Compound	Symmetry	Method	Result
SrNi$_2$Ge	P6$_3$/mmc, no. 194	PBEsol	phonon-limited resistivity at 300 K 11 μΩ cm
K$_2$TiGeSe$_4$	I$\bar{4}$2m, no. 121	r2SCAN+rVV10	magnetic moment 0.0 μB per atom
CsK2As7P4	P1	r2SCAN+rVV10	change of the mean refractive index with pressure 144.47 10⁻³ per GPa; largest stress-optic coefficient 182.73 per TPa; largest acousto-optic figure of merit for longitudinal sound 764.2 10⁻¹⁵ s³/kg; largest Brillouin figure n⁷p²/ρv 5420 10⁻⁹ m² s/kg
Cd2SiS4	I-42m	r2SCAN	formation energy -0.8 eV per atom
antifluorite K$_2$Se	-	PBEsol, with HSE06's band energies	momentum relaxation time of holes 1 fs; hole mobility from full matrix elements, along the best axis 0 cm²/(V s); holes' density-of-states mass on HSE06's bands 16.03 mₑ; size of the Seebeck coefficient with 10¹⁸ holes per cm³, by that model 770 μV/K; weighted hole mobility, the mobility times the density-of-states mass to the power 3/2 11 cm²/(V s); acoustic phonons' share of the holes' resistance 5 %
La7RePt2	Cmc21	PBEsol	calculated band gap 0.0 eV
B2 ScAl	-	r2SCAN	density 3.12 g/cm³; cohesive energy 4.28 eV/atom; states at Fermi level 0.36 per eV per atom
Li$_2$Bi	Cmcm, no. 63	r2SCAN+rVV10	magnetic moment 0.0 μB per atom
PbSnO3	R-3	r2SCAN	lowest optical vibration 86 cm⁻¹; width of negative permittivity between 30 and 330 cm⁻¹ 4 cm⁻¹
AuI$_2$Cl	P$\bar{4}$2$_1$m, no. 113	LDA	magnetic moment 0.0 μB per atom
Ti$_2$CO	R$\bar{3}$m, no. 166	r2SCAN+rVV10	spin polarisation of the current, negative for the minority spin 0.0 %; root-mean-square Fermi velocity 5.52 10⁵ m/s; lowest plasma frequency of any direction 3.40 eV; resistivity times mean free path 9.1 10⁻¹⁶ Ω m²; resistivity times mean free path, along the best axis 7.1 10⁻¹⁶ Ω m²; resistivity times mean free path, along the worst axis 20.7 10⁻¹⁶ Ω m²
Li2Ca2S3	R-3m	r2SCAN+rVV10	formation energy -2.1 eV per atom